At the a fit to the RPA's screening (on r2SCAN's bands) level, Ag2Al2Se3S (C2) shows an inverse range of the screening of 1.22 Å⁻¹.

At the a fit to the RPA's screening (on r2SCAN's bands) level, ordered InSe0.75S0.25 (P63/mmc) shows an inverse range of the screening of 1.17 Å⁻¹.

According to a fit to the RPA's screening (on r2SCAN's bands), Zn2SiS4 (I-42m) has an inverse range of the screening of 1.28 Å⁻¹.

At the a fit to the RPA's screening (on r2SCAN's bands) level, Mg3ZnSe4 (P-43m) shows an inverse range of the screening of 1.16 Å⁻¹.

According to a fit to the RPA's screening (on r2SCAN's bands), Ga3AlO6 (R-3) has an inverse range of the screening of 1.49 Å⁻¹.

According to a fit to the RPA's screening (on r2SCAN's bands), Zn2SiO4 (Pbca) has an inverse range of the screening of 1.40 Å⁻¹.

At the a fit to the RPA's screening (on r2SCAN's bands) level, AuScO2 (P63/mmc) shows an inverse range of the screening of 1.39 Å⁻¹.

At the a fit to the RPA's screening (on r2SCAN's bands) level, AgIn3As2S2 (P-4m2) shows an inverse range of the screening of 1.17 Å⁻¹.

According to a fit to the RPA's screening (on r2SCAN's bands), K3As2Te4 (P21/c) has an inverse range of the screening of 1.06 Å⁻¹.

According to a fit to the RPA's screening (on r2SCAN's bands), Ba4Sn3O10 (Cmce) has an inverse range of the screening of 1.36 Å⁻¹.

At the a fit to the RPA's screening (on r2SCAN's bands) level, Mg3(BO3)2 (Pnnm) shows an inverse range of the screening of 1.46 Å⁻¹.

At the a fit to the RPA's screening (on r2SCAN's bands) level, ScVO4 (P2/c) shows an inverse range of the screening of 1.48 Å⁻¹.

According to a fit to the RPA's screening (on r2SCAN's bands), kesterite-type copper magnesium tin selenide has an inverse range of the screening of 1.17 Å⁻¹.

At the a fit to the RPA's screening (on r2SCAN's bands) level, Cd3Te2Se (Cc) shows an inverse range of the screening of 1.14 Å⁻¹.

At the a fit to the RPA's screening (on r2SCAN's bands) level, MgSnP2 (I-42d) shows an inverse range of the screening of 1.16 Å⁻¹.

According to a fit to the RPA's screening (on r2SCAN's bands), SrIn2O4 (Pnma) has an inverse range of the screening of 1.42 Å⁻¹.

At the a fit to the RPA's screening (on r2SCAN's bands) level, MgSiAsP (I212121) shows an inverse range of the screening of 1.18 Å⁻¹.

According to a fit to the RPA's screening (on r2SCAN's bands), As2Te2Se (R-3m) has an inverse range of the screening of 1.21 Å⁻¹.

At the a fit to the RPA's screening (on r2SCAN's bands) level, Ba2Zr7O16 (R-3) shows an inverse range of the screening of 1.43 Å⁻¹.

According to a fit to the RPA's screening (on r2SCAN's bands), GaSiO3 (P-31m) has an inverse range of the screening of 1.40 Å⁻¹.

According to a fit to the RPA's screening (on r2SCAN's bands), AgZnGaS3 (I-42d) has an inverse range of the screening of 1.28 Å⁻¹.

According to a fit to the RPA's screening (on r2SCAN's bands), Sn6SiO8 (P63mc) has an inverse range of the screening of 1.22 Å⁻¹.

At the a fit to the RPA's screening (on r2SCAN's bands) level, wurtzite-stannite copper cadmium germanium sulfide shows an inverse range of the screening of 1.28 Å⁻¹.

According to a fit to the RPA's screening (on r2SCAN's bands), ordered In0.25Al0.75N (Cm) has an inverse range of the screening of 1.38 Å⁻¹.